Computed values

According to r2SCAN meta-GGA, Os-189 Mossbauer data on Na3NiO9Os2 (space group P-3m1) has a quadrupole coupling (Os) of -1.27 mm/s, a field gradient Vzz (Os) of -1.78 ×10²¹ V/m² and a field gradient's asymmetry (Os) of 0.06.

At the r2SCAN+rVV10 level, Os-189 Mossbauer data on Cl4F2OsRb2 (space group I4/mmm) shows a quadrupole coupling (Os) of 16.51 mm/s, a field gradient Vzz (Os) of 23.2 ×10²¹ V/m² and a field gradient's asymmetry (Os) of 0.00.

At the r2SCAN meta-GGA level, Os-189 Mossbauer data on OsPS (space group P21/c) shows a quadrupole coupling (Os) of -13.89 mm/s, a field gradient Vzz (Os) of -19.5 ×10²¹ V/m² and a field gradient's asymmetry (Os) of 0.11.

According to r2SCAN meta-GGA, Os-189 Mossbauer data on Na3O5Os (space group P3121) has a quadrupole coupling (Os) of 38.62 mm/s, a field gradient Vzz (Os) of 54.2 ×10²¹ V/m² and a field gradient's asymmetry (Os) of 0.87.

At the r2SCAN meta-GGA level, Os-189 Mossbauer data on Na3Ni2O6Os (space group C2/m) shows a quadrupole coupling (Os) of 5.13 mm/s, a field gradient Vzz (Os) of 7.21 ×10²¹ V/m² and a field gradient's asymmetry (Os) of 0.21.

According to r2SCAN+rVV10, the 189Os Mössbauer spectrum of Rb2OsCl6 (space group I4/mmm) has a quadrupole coupling (Os) of 24.95 mm/s, a field gradient Vzz (Os) of 35.0 ×10²¹ V/m² and a field gradient's asymmetry (Os) of 0.00.

At the r2SCAN meta-GGA level, Os-189 Mossbauer data on BaO8OsSr2 (space group P2/m) shows a quadrupole coupling (Os) of 10.00 mm/s, a field gradient Vzz (Os) of 14.0 ×10²¹ V/m² and a field gradient's asymmetry (Os) of 0.08.

At the r2SCAN meta-GGA level, Os-189 Mossbauer data on B4OsTm (space group Pbam) shows a quadrupole coupling (Os) of 4.68 mm/s, a field gradient Vzz (Os) of 6.57 ×10²¹ V/m² and a field gradient's asymmetry (Os) of 0.60.

At the r2SCAN+rVV10 level, Os-189 Mossbauer data on Br2Cl4Cs2Os (space group I4/mmm) shows a quadrupole coupling (Os) of 25.61 mm/s, a field gradient Vzz (Os) of 36.0 ×10²¹ V/m² and a field gradient's asymmetry (Os) of 0.18.

According to r2SCAN meta-GGA, Os-189 Mossbauer data on Ac3Li2O9Os (space group P-3m1) has a quadrupole coupling (Os) of -1.46 mm/s, a field gradient Vzz (Os) of -2.05 ×10²¹ V/m² and a field gradient's asymmetry (Os) of 0.00.

According to r2SCAN meta-GGA, the 189Os Mössbauer spectrum of NaPb2OsO6 (space group P21/c) has a quadrupole coupling (Os) of -3.27 mm/s, a field gradient Vzz (Os) of -4.59 ×10²¹ V/m² and a field gradient's asymmetry (Os) of 0.94.

According to r2SCAN+rVV10, Os-189 Mossbauer data on BrCl3Os (space group P21/c) has a quadrupole coupling (Os) of -4.41 mm/s, a field gradient Vzz (Os) of -6.19 ×10²¹ V/m² and a field gradient's asymmetry (Os) of 0.86.

At the r2SCAN meta-GGA level, Os-189 Mossbauer data on AcCrO6Os (space group P312) shows a quadrupole coupling (Os) of -11.38 mm/s, a field gradient Vzz (Os) of -16.0 ×10²¹ V/m² and a field gradient's asymmetry (Os) of 0.28.

At the r2SCAN meta-GGA level, Os-189 Mossbauer data on Li5O5Os (space group C2/m) shows a quadrupole coupling (Os) of 9.11 mm/s, a field gradient Vzz (Os) of 12.8 ×10²¹ V/m² and a field gradient's asymmetry (Os) of 0.23.

According to r2SCAN meta-GGA, Os-189 Mossbauer data on AcNaO6Os (space group P312) has a quadrupole coupling (Os) of -0.53 mm/s, a field gradient Vzz (Os) of -0.75 ×10²¹ V/m² and a field gradient's asymmetry (Os) of 0.00.

At the r2SCAN meta-GGA level, Os-189 Mossbauer data on OsSSb (space group P21/c) shows a quadrupole coupling (Os) of -9.69 mm/s, a field gradient Vzz (Os) of -13.6 ×10²¹ V/m² and a field gradient's asymmetry (Os) of 0.05.